monoclinic hafnium titanium silicide HfTiSi2(010) surface [P21/m], 5.5 Å film / PBEsol / surface energy: 2.09 J/m2
trigonal NiAuSn2 intermetallic [P-3m1], (10-10) surface plane, 10.8 Å film / PET-OMat-S (machine-learned potential) / surface energy: 0.71 J/m2
rhombohedral indium gallium aluminum oxide InGa2AlO6 [R3], neutral antisite Al on the In sublattice, 40-atom cell, from the pure elements / r2SCAN+D4 (remark: doubtful: it includes the strain energy of another functional's geometry) / energy of formation: -3.01 eV
rhombohedral Sn2Pb3SSe4 [R3m] / HSE06 / computed E_gap: 0.40 eV
rock-salt HfN [Fm-3m], neutral Hf vacancy, 32-atom cell / rev-vdW-DF2 / mean density of states in a window of roughly ±0.4 eV centred on E_F: 0.286 states/eV per atom
orthorhombic Na2Se2S [Cmc21] / PET-OMat-S+D3(BJ) (machine-learned potential) / G_VRH: 12.88 GPa / Hill-averaged Young's modulus: 33.40 GPa / largest normal-mode wavenumber at the simulation cell's Brillouin-zone center: 334.8 cm^-1 / enthalpy of mixing ΔH_mix from the Cmc21 end members Na2S3 and Na2Se3: 36.17 meV atom⁻¹ / polycrystalline Poisson's ratio ν (Hill average): 0.296 / longitudinal wave speed c_L in a polycrystal: 3.596 km/s
orthorhombic Fe2SiP(010) surface [Pmc21], 5.9 Å film / PBE (remark: doubtful: it includes the strain energy of another functional's geometry) / surface energy: 3.42 J/m2
cubic AlN (aluminium nitride) [F-43m], (110) surface plane, 6.2 Å film / HSE06@PBE / electron affinity χ: 2.85 eV [experiment: AlN (P63mc): electron affinity 1.9 eV]